DFT results

GaTlZnO₄ in R3m, pressurized to 3 GPa by WC (remark: doubtful) → mh* (harmonic average over directions) 1.905 m_0
TiCaO₃ in Pm3̄m, lattice fixed to that of CaSnO₃ by WC (remark: doubtful) → mh* (harmonic average over directions) 1.276 m_0
SnHfSr₂O₆ in P4/mmm by GLLB-SC → mh* (harmonic average over directions) 1.477 m_0
antiperovskite Na₃OCl, +1% biaxial strain parallel to (111) by TASK → mh* (harmonic average over directions) 3.318 m_0
CaBaSn2O6 in P4/mmm, on the lattice of CaPbSn2O6 by GGA-PBE (remark: doubtful) → mh* (harmonic average over directions) 1.795 m_0
NbNa₂NO₆ in R32 by GGA-PBEsol (remark: doubtful) → mh* (harmonic average over directions) 1.770 m_0
AlYSc₂O₆ in P6̄m2 by r²SCAN (remark: doubtful) → mh* (harmonic average over directions) 2.982 m_0
ordered In₀.₈Ga₀.₂P in Imm2, uniaxially strained by -3.6% along [001], zero transverse strain by GGA-PBEsol → mh* (harmonic average over directions) 0.166 m_0, elastic strain energy 10.27 meV per atom, σ_uniaxial (tensile > 0) -3.750 GPa
W3MoO12 in I4mm, -1.6% uniaxial strain along [110] by GGA-PBEsol (remark: doubtful) → mh* (harmonic average over directions) 1.627 m_0
Al₃In₃PAs₅ in Cm, uniaxial strain ε = -1.5% along [001] by GGA-PBEsol → mh* (harmonic average over directions) 0.139 m_0, elastic strain energy 1.619 meV per atom, σ_uniaxial (tensile > 0) -1.387 GPa
Ge2SSe in Pmn21 by rVV10 → mh* (harmonic average over directions) 0.372 m_0, shear modulus (VRH average) 16.49 GPa, Young's modulus E in the Hill approximation 41.52 GPa, ν_VRH 0.259
AgNaB₂Se₄ in I422 by PBE+D3(BJ) (remark: doubtful) → mh* (harmonic average over directions) 1.626 m_0
B₆N₅P in Cm, -1% biaxial strain parallel to (010) by GFN1-xTB (tight binding) → mh* (harmonic average over directions) 0.600 m_0, elastic strain energy 3.624 meV per atom, mean in-plane stress σ∥ (positive = tensile) -8.565 GPa
ZrGeSi₄N₈ in Pm by r²SCAN → mh* (harmonic average over directions) 1.306 m_0
ordered AlSe₀.₇₅S₀.₂₅ in Cm by rev-vdW-DF2 → mh* (harmonic average over directions) 0.453 m_0
WMo3O12, sheet, +1% biaxial strain in its plane by LDA → mh* (harmonic average over directions) 1.220 m_0